At the PW6B95-D3(BJ)//ωB97X-D3(BJ) level, PtF6 + PH3 → Pt(PH2)F5 + HF (gas-phase protonolysis) (remark: the same calculation in ωB97M-V missed its lab check on transition metals' reaction enthalpies; a species has a lower, rearranged form; strong spin-orbit coupling is left out; a species is a high-lying triplet, not what would really form) shows a reaction enthalpy at 298 K of -228.6 kJ/mol.
At the PW6B95-D3(BJ)//ωB97X-D3(BJ) level, the gas-phase protolysis SiH(N(CH3)2)(OCH3)2 + CH3OH → Si(N(CH3)2)(OCH3)3 + H2 shows a reaction enthalpy at 298 K of -110.1 kJ/mol.
At the CCSD(T)//ωB97X-D3(BJ) level, the exchange reaction WHBr4(g) + BH3(g) → WH2Br3(g) + BH2Br(g) (remark: not checked against measurements; strong spin-orbit coupling is left out) shows a reaction enthalpy at 298 K of -9.9 kJ/mol.
At the CCSD(T)//ωB97X-D3(BJ) level, IrH(CO)3 + CH4 → IrH2(CH3)(CO)3 (gas phase, oxidative addition) (remark: the same calculation in ωB97M-V missed its lab check on transition metals' reaction enthalpies) shows a reaction enthalpy at 298 K of -3.8 kJ/mol.
According to ωB97M-V//ωB97X-D3(BJ), the gas-phase reaction Mo(CO)5 + B(OH)(OSiH3)2 → MoH(OB(OSiH3)2)(CO)5 (second reactant: a molecular model of boron's hydroxyl; surface modeled: silica) (remark: not checked against measurements; the path may end in a higher isomer of the product) has a reaction enthalpy at 298 K of -25.5 kJ/mol, a Gibbs energy of reaction at 100 °C and 1 bar of 40.4 kJ/mol, a Gibbs energy of reaction at 200 °C and 1 bar of 58.8 kJ/mol, a Gibbs energy of reaction at 300 °C and 1 bar of 77.2 kJ/mol and a Gibbs energy of reaction at 400 °C and 1 bar of 95.4 kJ/mol.
At the r²SCAN-D4//ωB97X-D3(BJ) (ωB97X-V for some structures) level, WBr5 + HCOOH → W(HCOO)Br4 + HBr (gas-phase protonolysis) (remark: the same calculation in ωB97M-V missed its lab check on transition metals' reaction enthalpies; strong spin-orbit coupling is left out) shows a reaction enthalpy at 298 K of -23.5 kJ/mol.
At the PBE0-D3(BJ)//ωB97X-D3(BJ) level, the exchange reaction InCl3(g) + Ga(CH3)3(g) → In(CH3)Cl2(g) + Ga(CH3)2Cl(g) (remark: not checked against measurements) shows a reaction enthalpy at 298 K of -51.5 kJ/mol.
At the r²SCAN-D4//ωB97X-D3(BJ) level, Pt(CH3)2(CO)2 + GeH4 → PtH(GeH3)(CH3)2(CO)2 (gas phase, oxidative addition) (remark: the same calculation in ωB97M-V missed its lab check on transition metals' reaction enthalpies) shows a reaction enthalpy at 298 K of 25.9 kJ/mol.